Mn2Sc2CSi2 in No. 139, neutral C vacancy, 35-atom cell, chemical potentials of the pure elements by SevenNet-l3i5 (machine-learned potential) => E_form 0.16 eV
Hg3Cd3S4Se2 in No. 156, neutral Se vacancy (next to 4 Hg), 36-atom cell, chemical potentials of the pure elements by PBEsol => E_form 1.55 eV
PbCd3SeTe3 in Pmm2, neutral Se-on-Te antisite (next to 3 Cd and 1 Pb), 32-atom cell, from the pure elements by HSE06 => E_form -0.31 eV
InZn2Y2 in No. 127, neutral In on the Y site, 30-atom cell, chemical potentials of the pure elements by r2SCAN+SOC (remark: doubtful: it includes the strain energy of another functional's geometry) => E_form 1.20 eV
Al7GaN8 in No. 42, neutral Al vacancy (site 3 of 4), 48-atom cell, chemical potentials of the pure elements by LDA (remark: doubtful: it includes the strain energy of another functional's geometry) => E_form 8.38 eV
Ni8Ge in No. 139, neutral Ni vacancy (next to 1 Ge and 11 Ni), supercell of 27 atoms, under germanium-rich conditions by PBEsol => E_form 1.56 eV
SnAl3Pt4La2 in No. 115, neutral Pt vacancy (site 1 of 3), 30-atom cell, chemical potentials of the pure elements by rVV10 (remark: doubtful: it includes the strain energy of another functional's geometry) => E_form 1.96 eV
Hg2CdS3 in No. 119, neutral S self-interstitial, 30-atom cell, chemical potentials of the pure elements by MS-B86bl (remark: doubtful: it includes the strain energy of another functional's geometry) => E_form 1.54 eV
In2Ti5Sb in No. 139, neutral Sb on the Ti site (next to 4 Sb and 8 Ti), 32-atom cell, chemical potentials of the pure elements by GAM (remark: doubtful: it includes the strain energy of another functional's geometry) => E_form 0.53 eV
Ba4As2ClI in No. 10, neutral As self-interstitial, 32-atom cell, chemical potentials of the pure elements by LDA (remark: doubtful: it includes the strain energy of another functional's geometry) => E_form 0.72 eV
BaPbSn2O6 in Pmm2, neutral Ba-on-Pb antisite, 40-atom cell, from the pure elements by r2SCAN => E_form -4.46 eV
ScTe3, neutral Te vacancy (6-fold site) in a sheet, supercell of 32 atoms, under scandium-rich conditions by r2SCAN+SOC (remark: doubtful: it includes the strain energy of another functional's geometry) => E_form -1.02 eV
Ti3Te in No. 223, neutral Ti vacancy, supercell of 32 atoms, under titanium-rich conditions by HSE06 (remark: doubtful: it includes the strain energy of another functional's geometry) => E_form 0.96 eV
SrBa2B2O6 in No. 12, neutral Cu interstitial defect, 33-atom cell, chemical potentials of the pure elements by MACE-MPA-0 (machine-learned potential) => E_form 2.76 eV
Rb2P3 in No. 69, neutral P vacancy (site 1 of 2), supercell of 30 atoms, under phosphorus-rich conditions by r2SCAN => E_form 1.46 eV
MnAgIn2Se4 in I-42m, neutral Ag-on-In antisite, 32-atom cell, from the pure elements by r2SCAN+rVV10 => E_form -0.50 eV
CaF2 in No. 189, neutral Ca vacancy (site 2 of 2), supercell of 27 atoms, under fluorine-rich conditions by r2SCAN (remark: doubtful: the cells may differ in a second way, such as a distortion that only some of them made, so their differences needn't come from the stated change) => E_form 1.09 eV
Ag12Ba in No. 12, neutral Ag vacancy (site 1 of 3), supercell of 26 atoms, under barium-rich conditions by HSE06 (remark: doubtful: it includes the strain energy of another functional's geometry) => E_form 0.70 eV
Hf2NbAl in Cmcm, neutral Hf interstitial, 32-atom cell, from the pure elements by PET-MAD-S 1.6 (machine-learned potential) => E_form 4.64 eV
ZnCoSrP in No. 129, neutral P vacancy, 32-atom cell, chemical potentials of the pure elements by r2SCAN => E_form 4.06 eV
Co2CrTi in No. 123, neutral Cr on the Ti site, 32-atom cell, chemical potentials of the pure elements by r2SCAN (remark: doubtful) => E_form 1.77 eV
YSeF in No. 62, neutral Se vacancy, 24-atom cell, chemical potentials of the pure elements by LDA (remark: doubtful: it includes the strain energy of another functional's geometry) => E_form 4.83 eV
MoNb3N4 in No. 187, neutral Mo on the Nb site (site 2 of 2), 32-atom cell, chemical potentials of the pure elements by r2SCAN => E_form 2.05 eV
LuYLa2O6 in No. 14, neutral Y vacancy, 40-atom cell, chemical potentials of the pure elements by r2SCAN => E_form 13.84 eV